Calculated properties

Formula	Space group	Theory	Result	experiment
Pt₂TaZn	No. 139	r2SCAN	D_calc 17.25 g/cm³; cohesive energy of the solid 5.78 eV per atom; N(E_F) 0.622 per eV per atom	-
Bi₂Ca₃	No. 164	PBEsol	D_calc 5.29 g/cm³	-
Br₆K₂Ti	No. 225	r²SCAN+rVV10	D_calc 3.71 g/cm³; decomposition energy (negative if stable) 7 meV atom⁻¹; cohesive energy of the solid 3.40 eV per atom	-
AuGa₄Zn₄	No. 139	r2SCAN	D_calc 8.48 g/cm³; decomposition energy (negative if stable) 130 meV atom⁻¹; cohesive energy of the solid 2.25 eV per atom; N(E_F) 0.29 per eV per atom	-
Li4(I2)(TeO3)2	P21/c	r²SCAN+rVV10	D_calc 3.97 g/cm³; decomposition energy (negative if stable) 21 meV atom⁻¹; cohesive energy of the solid 3.77 eV per atom	-
Na4TiS4	Pnma	r²SCAN+rVV10	D_calc 2.20 g/cm³; decomposition energy (negative if stable) 18 meV atom⁻¹; cohesive energy of the solid 3.85 eV per atom	-
Rh2ZnH2	I4/mmm	r2SCAN	D_calc 9.69 g/cm³; decomposition energy (negative if stable) 2 meV atom⁻¹; cohesive energy of the solid 3.58 eV per atom; N(E_F) 0.37 per eV per atom	-
Sc2RhIr	Fm-3m	PBEsol	D_calc 9.87 g/cm³; N(E_F) 0.28 per eV per atom	-
Ti2WS8	P21/m	r²SCAN+rVV10	D_calc 4.30 g/cm³; decomposition energy (negative if stable) 25 meV atom⁻¹; cohesive energy of the solid 4.96 eV per atom	-
PS₃Y₃	No. 214	r2SCAN	D_calc 3.71 g/cm³; cohesive energy of the solid 5.76 eV per atom	-
CsS₂Y	No. 194	r2SCAN	D_calc 4.08 g/cm³; decomposition energy (negative if stable) -91 meV atom⁻¹; cohesive energy of the solid 4.82 eV per atom	-
BH₄IO₄	No. 4	r²SCAN+D4	D_calc 2.57 g/cm³; decomposition energy (negative if stable) 51 meV atom⁻¹	-
HgPb₇Pd₄	No. 215	r2SCAN	D_calc 11.44 g/cm³; decomposition energy (negative if stable) 20 meV atom⁻¹; cohesive energy of the solid 3.25 eV per atom; N(E_F) 0.40 per eV per atom	-
BiF₈KPb	No. 82	r2SCAN	D_calc 5.73 g/cm³; cohesive energy of the solid 3.59 eV per atom	-
RbNaPdO2	P21/m	r2SCAN	D_calc 5.35 g/cm³; decomposition energy (negative if stable) 45 meV atom⁻¹; cohesive energy of the solid 3.45 eV per atom	-
CsNaP₂Pd	No. 63	r²SCAN+rVV10	D_calc 4.33 g/cm³; cohesive energy of the solid 3.31 eV per atom	-
GaHfRh	No. 189	r2SCAN	D_calc 11.73 g/cm³; decomposition energy (negative if stable) -18 meV atom⁻¹; cohesive energy of the solid 5.75 eV per atom; N(E_F) 0.60 per eV per atom	-
Rb₂SnTe₄Zr	No. 15	r²SCAN+rVV10	D_calc 4.91 g/cm³; decomposition energy (negative if stable) 21 meV atom⁻¹; cohesive energy of the solid 3.61 eV per atom	-
BrN₃Rb₂	No. 26	r2SCAN	D_calc 3.31 g/cm³; decomposition energy (negative if stable) 21 meV atom⁻¹; cohesive energy of the solid 3.63 eV per atom	-
α-Ga₄GeO₈	-	r2SCAN	D_calc 5.65 g/cm³; decomposition energy (negative if stable) 1 meV atom⁻¹; cohesive energy of the solid 4.94 eV per atom	-
KHfF5	Pnma	r2SCAN	D_calc 4.55 g/cm³; cohesive energy of the solid 5.51 eV per atom	-
AlBa₄Si₃	No. 26	r2SCAN	D_calc 4.17 g/cm³; decomposition energy (negative if stable) 32 meV atom⁻¹; cohesive energy of the solid 3.67 eV per atom; N(E_F) 0.34 per eV per atom	-
O₃SbTl₃	No. 173	r2SCAN	D_calc 7.23 g/cm³; cohesive energy of the solid 3.42 eV per atom	-
Cd₂LaLu	No. 225	r2SCAN	D_calc 8.12 g/cm³; decomposition energy (negative if stable) 23 meV atom⁻¹; cohesive energy of the solid 2.93 eV per atom; N(E_F) 0.92 per eV per atom	-
O₄Pb₂Si	No. 5	r2SCAN	D_calc 5.98 g/cm³; decomposition energy (negative if stable) 55 meV atom⁻¹	O4Pb2Si (phase not stated): density 7.6 g/cm³
PdPt₂Rb₂Te₄	No. 69	r²SCAN+rVV10	D_calc 6.95 g/cm³; decomposition energy (negative if stable) 34 meV atom⁻¹; cohesive energy of the solid 3.83 eV per atom	-
CuLuS₃Sn	No. 63	r2SCAN	D_calc 6.13 g/cm³; decomposition energy (negative if stable) 49 meV atom⁻¹; cohesive energy of the solid 4.54 eV per atom	-
Na2Be2AsP	P-6m2	r2SCAN	D_calc 2.63 g/cm³; decomposition energy (negative if stable) 8 meV atom⁻¹; cohesive energy of the solid 3.22 eV per atom	-
H₂NaPt	No. 123	r2SCAN	D_calc 8.21 g/cm³; cohesive energy of the solid 3.19 eV per atom; N(E_F) 0.112 per eV per atom	-
iridarsenite (IrAs2)	P21/c	r2SCAN	D_calc 10.73 g/cm³; decomposition energy (negative if stable) -115 meV atom⁻¹; cohesive energy of the solid 4.84 eV per atom	density 10.92 g/cm³ (arsenopyrite, 298 K)
α-NaS₂Sb	-	r²SCAN+rVV10	D_calc 3.67 g/cm³; decomposition energy (negative if stable) -59 meV atom⁻¹; cohesive energy of the solid 3.33 eV per atom	NaS2Sb (β, NaCl type, high-temperature modification, Fm-3m): density 3.6 g/cm³ (X-ray density)
Cl₆Cs₂HgPd	No. 139	r²SCAN+rVV10	D_calc 4.52 g/cm³; decomposition energy (negative if stable) -17 meV atom⁻¹; cohesive energy of the solid 2.94 eV per atom	-